Computed values

Crystal & Case & Functional & Remark & Result \\
\hline
hydroxyl-terminated wurtzite ZnO(0001) with bridging OH at a surface density of 5.6 nm⁻² & C atom (in CHO2; bonded to H and 2 O) of the adsorbed product of the step OH* + HCOOH → O2CH* + H2O, 0.92 nm⁻² coverage & r2SCAN ΔSCF on r2SCAN+rVV10 geometries & the slab has an unscreened polarization field; the slab's own field lowers the top's lines by roughly 0.2 eV against the substrate's; the product may have lower forms; less sure, as electrons probably drifted into a level that the hole pulls down & C 1s core-level binding energy (CLBE, from the surface's pre-adsorption vacuum level, aligned to one measured peak) 291.83 eV \\
F-terminated monoclinic HfO$_{2}$(001) (7.6 bridging F/nm²) & C atom (bonded to 3 H and C; one of 2 alike) of intact adsorbed iPrOH, 0.95 nm⁻² coverage & PBEsol ΔSCF on r2SCAN+rVV10 geometries & its lab check passed, but had no case like this; one of several forms of this termination; the surface is metastable, as it has a lower form & C 1s core-level binding energy (CLBE, from the surface's pre-adsorption vacuum level, aligned to one measured peak) 290.50 eV \\
α-cristobalite SiO2(101) with 4.9 single silanols per nm² & C atom (in C6H13O3V; bonded to O and 2 C) of the adsorbed product of the step O-VO(OiPr)2* + H → O-VO(OiPr)(OCMe2)* + H2 (earlier: VO(OiPr)3 binds at O-H and loses OiPr as iPrOH), coverage 0.61 per nm² & PBEsol ΔSCF on r2SCAN+rVV10 geometries & its lab check passed, but had no case like this; the product may have lower forms; less sure, as electrons probably drifted into a level that the hole pulls down & C 1s core-level binding energy (CLBE, from the surface's pre-adsorption vacuum level, aligned to one measured peak) 292.16 eV \\
clean (100) surface of copper & C atom (in C6H16NSi; bonded to H, N and 2 C; one of 2 alike) of reacted SiH3(NiPr2) (split into C6H16NSi (on Cu) and H (on Cu)), 0.99 nm⁻² coverage & RPBE ΔSCF on r2SCAN+rVV10 geometries & its lab check passed, but had no case like this; other products may be lower; the hole is probably overscreened in this small cell & C 1s core-level binding energy relative to E$_{F}$ (calibrated against one experimental peak) 285.59 eV \\
bare amorphous Al2O3 & C atom (bonded to H, 2 C and Ru; one of 10 alike) of intact adsorbed RuCp2, coverage 0.90 per nm² & HSE06 ΔSCF on r2SCAN+rVV10 geometries & its lab check passed, but had no case like this; one small patch, and a learned potential made the glass; a bond of the surface opens & C 1s core-level binding energy (CLBE, from the surface's pre-adsorption vacuum level, aligned to one measured peak) 291.98 eV \\
bare TiN(100) & C atom (bonded to 2 H, C and Si) of intact adsorbed Si(nPr)(OMe)3, coverage 0.56 per nm² & PBEsol ΔSCF on r2SCAN+rVV10 geometries & its lab check passed, but had no case like this; the hole is probably overscreened in this small cell & C 1s core-level binding energy relative to E$_{F}$ (calibrated against one experimental peak) 285.34 eV \\
Ru(0001), with a full layer of H in fcc hollows & C atom (in C8H21HfO4; bonded to 2 H, O and C; C-O 1.45 Å, C-C 1.51 Å) of reacted Hf(OEt)4 (turned into C8H21HfO4 (with H from the slab, on Ru)), coverage 0.63 per nm² & RPBE ΔSCF on r2SCAN+rVV10 geometries & its lab check passed, but had no case like this; other products may be lower & C 1s core-level binding energy relative to E$_{F}$ (calibrated against one experimental peak) 286.49 eV \\
Ge(100)-(2×1), with one H on each dimer atom & C atom (in C8H24N4Ta; bonded to 3 H and N; one of 8 alike) of the adsorbed product of the step Ge-H* + Ta(NMe2)5 → Ge-Ta(NMe2)4* + HNMe2, coverage 0.78 per nm² & r2SCAN ΔSCF on r2SCAN+rVV10 geometries & its lab check passed, but had no case like this; the product may have lower forms & C 1s core-level binding energy (CLBE, from the surface's pre-adsorption vacuum level, aligned to one measured peak) 290.91 eV \\
bare m-ZrO$_{2}$(-111) surface & C atom (in C12H29N3Ta; bonded to 2 H, N and C; one of 4 alike) of reacted Ta(NtBu)(NEt2)3 (split into C12H29N3Ta (on O and Zr) and C4H10N (on Zr)), 0.56 nm⁻² coverage & HSE06 ΔSCF on r2SCAN+rVV10 geometries & its lab check passed, but had no case like this; other products may be lower & C 1s core-level binding energy (CLBE, from the surface's pre-adsorption vacuum level, aligned to one measured peak) 291.23 eV \\
clean (110) surface of tungsten & C atom (in C2H5; bonded to 3 H and C, and to W of the surface; one of 2 alike) of the adsorbed product of the step ZnEt* → Zn* + Et* (earlier: ZnEt2 dissociates at its bond to Et), 0.88 nm⁻² coverage & r2SCAN ΔSCF on r2SCAN+rVV10 geometries & its lab check passed, but had no case like this; the product may have lower forms & C 1s core-level binding energy relative to E$_{F}$ (calibrated against one experimental peak) 285.12 eV \\
bare Co(0001) & C atom (bonded to 3 H and C) of intact adsorbed EtCOOH, coverage 1.19 per nm² & RPBE ΔSCF on r2SCAN+rVV10 geometries & its lab check passed, but had no case like this; the hole is probably overscreened in this small cell & C 1s core-level binding energy relative to E$_{F}$ (calibrated against one experimental peak) 285.40 eV \\
bare (0001) β-Si$_{3}$N$_{4}$ & C atom (bonded to 3 H and Al, and to Si of the surface) of intact adsorbed AlMe2(OiPr), 0.67 nm⁻² coverage & HSE06 ΔSCF on r2SCAN+rVV10 geometries & its lab check passed, but had no case like this; the surface is metastable, as it has a lower form; at best metastable, as a reacted form is lower & C 1s core-level binding energy (CLBE, from the surface's pre-adsorption vacuum level, aligned to one measured peak) 291.18 eV \\
Si(100)-(2×1), with one NH2 and one H on each dimer, and every NH2 on the same side of the row & C atom (bonded to 3 H and C; one of 3 alike) of intact adsorbed AlEt3, coverage 0.85 per nm² & r2SCAN ΔSCF on r2SCAN+rVV10 geometries & its lab check passed, but had no case like this & C 1s core-level binding energy (CLBE, from the surface's pre-adsorption vacuum level, aligned to one measured peak) 288.53 eV \\